Computed values

* Mo(110) (clean), band of the wag of H bonded to Mo and Si (one mode per cell) at the reacting site before the step Cl* + SiH3* → SiH3Cl (earlier: SiH3Cl dissociates at its bond to Cl), 1.1 nm² per periodic cell: DFT (PBEsol) (remark: not checked against measurements) out-of-plane IR intensity per cell 0.0 km/mol
* hydroxylated (101) face of α-cristobalite SiO2 with 4.9 OH nm⁻² present as single silanols, band of the bend of OH bonded to Si (mixed with the Si-O stretch of OH bonded to Si; motion of the slab's own bonds; one mode per cell) at the reacting site before the step O-H* + RuCp2 → O-Ru(C5H5)* + CpH, 1.6 nm² per periodic cell: DFT (PBEsol) (remark: not checked against measurements; rough, from few k-points) in-plane IR intensity per cell (x + y) 110 km/mol
* hydroxylated α-Al2O3(0001), with 15.3 bridging OH per nm², band of the Ru-C stretch of C bonded to O and Ru (mixed with the skeletal bend at C bonded to O and Ru; skeletal bend at Ru bonded to six C and O; one mode per cell) at the reacting site after the step Ru(chd)(CO)3 → Ru(chd)(CO)2* + CO (chd = 1,3-cyclohexadiene), 1.4 nm² cell: rev-vdW-DF2 (remark: not checked against measurements; the product may have lower forms) out-of-plane IR intensity per cell 0.7 km/mol
* bare Ru(0001), band of the umbrella of CH3 bonded to C (one mode per cell) at the reacting site before the step Et* → CH2=CH2* + H* (earlier: Et is adsorbed alone), 1.0 nm² cell: DFT (PBEsol) (remark: not checked against measurements) out-of-plane IR intensity per cell 1.8 km/mol
* β-Si3N4(0001) surface terminated with 6.0 NH2 and 6.0 NH per nm², band of the scissor of NH2 bonded to Si (mixed with the scissor of NH2 bonded to Hf; the lower in wavenumber of 2 such; one mode per cell) at the reacting site before the step N-HfCl(NH2)2* + NH3 → N-Hf(NH2)3* + HCl (earlier: HfCl4 binds at N-H and loses Cl as HCl, then NH3 replaces the grafted group's Cl with NH2, releasing HCl (twice)), 1.5 nm² per periodic cell: r2SCAN+rVV10 (remark: not checked against measurements) out-of-plane IR intensity per cell 11 km/mol
* amorphous InGaZnO4 with 6.9 OH/nm², band of the bend of OH bonded to In and Zn (the higher in wavenumber of 2 such; one mode per cell) at the reacting site after the step O-H* + O-AlMe2* → (O)2AlMe* + CH4 (earlier: AlMe3 monomer binds at O-H and loses Me as CH4), 1.2 nm² per periodic cell: DFT (PBEsol) (remark: not checked against measurements; one small patch, and a learned potential made the glass; another conformer than in r2SCAN+rVV10; the product may have lower forms) out-of-plane IR intensity per cell 1.5 km/mol
* pristine Si(001)(2×1), band of the Si-Ge stretch of GeH3 bonded to Si (mixed with the motion of the slab's own bonds; one mode per cell) at the reacting site after the step GeH4(g) → GeH3* + H* (at the two atoms of one dimer (bare Si and bare Si)), 2.4 nm² per periodic cell: DFT (PBEsol) (remark: not checked against measurements; the product may have lower forms) out-of-plane IR intensity per cell 0.1 km/mol
* hydroxylated monoclinic ZrO2(-111), with 4.5 bridging OH per nm², band of the O-H stretch of OH bonded to Hf and two Zr (one mode per cell) at the reacting site before the step O-H* + O-HfCl3* → (O)2HfCl2* + HCl (earlier: HfCl4 binds at O-H and loses Cl as HCl), 1.3 nm² cell: r2SCAN+rVV10 (remark: not checked against measurements) out-of-plane IR intensity per cell 9.7 km/mol
* hydroxylated m-HfO2(-111) with 2.3 terminal and 2.3 bridging OH groups per nm², band of the bend of OH bonded to two Hf (the 3rd highest in wavenumber of 4 such; one mode per cell) at the reacting site after the step O-H* + Si(nPr)Cl3 → O-Si(nPr)Cl2* + HCl, 1.3 nm² per periodic cell: r2SCAN+rVV10 (remark: not checked against measurements; the product may have lower forms) out-of-plane IR intensity per cell 11 km/mol
* Si0.5Ge0.5(100), with OH on each dimer's Si and H on its Ge, on alternate sides of the row, band of the bend of OH bonded to Si (mixed with the Si-O stretch of OH bonded to Si; motion of the slab's own bonds; 2 modes per cell) at the reacting site after the step O-H* + SiMe3(NMe2) → O-SiMe3* + HNMe2, 1.2 nm² cell: DFT (PBEsol) (remark: not checked against measurements; one random arrangement of the alloy; the product may have lower forms; rough, from few k-points) in-plane IR intensity per cell (x + y) 120 km/mol
* bare Cu(111), band of the bend of CH bonded to two C (mixed with the C-C stretch of CH bonded to two C; bend of CH bonded to two C and Cu; the 4th highest in wavenumber of 8 such; one mode per cell) at the reacting site after the step aniline → NHPh* + H* (aniline dissociates at a bond to H), 0.9 nm² cell: r2SCAN+rVV10 (remark: not checked against measurements; the product may have lower forms) out-of-plane IR intensity per cell 0.0 km/mol